Simulation summary

1. Ru(0001) with hcp-site O at one-quarter-monolayer coverage in a (2×2) arrangement, band of the antisymmetric C-H stretch of CH3 bonded to C (the higher in wavenumber of 2 such; one mode per cell) at the reacting site after the step ZnEt2 → ZnEt* + Et*, computational cell 1.0 nm² in area: r2SCAN+rVV10 (remark: not checked against measurements; the product may have lower forms) IIR per cell (E ⊥ surface) 0.0 km/mol
2. (0001)-oriented β-Si3N4 with 6.0 NH2 and 6.0 NH surface species per nm², band of the N-H stretch of NH bonded to two Si (one mode per cell) at the reacting site after the step N-H* + HfI4 → N-HfI3* + HI, computational cell 1.5 nm² in area: r2SCAN+rVV10 (remark: not checked against measurements; the product may have lower forms) IIR per cell (E ⊥ surface) 4.1 km/mol
3. 1 ML Ge/Si(001)-2×1, otherwise H-covered, band of the wag of BH2 bonded to two Ge (one mode per cell) at the reacting site after the step B2H6(g) → BH3* + BH3(g) (at the two atoms of one dimer (bare Ge and bare Ge)), computational cell 2.4 nm² in area: r2SCAN+rVV10 (remark: not checked against measurements; the product may have lower forms) IIR per cell (E ⊥ surface) 2.5 km/mol
4. Ir(111) (clean), band of the umbrella of CH3 bonded to Ir (one mode per cell) at the reacting site after the step Pt(MeCp)Me3 → Pt(MeCp)Me2* + Me*, computational cell 1.0 nm² in area: r2SCAN+rVV10 (remark: not checked against measurements; other bonds also changed, which the equation doesn't show; the product may have lower forms) IIR per cell (E ⊥ surface) 0.3 km/mol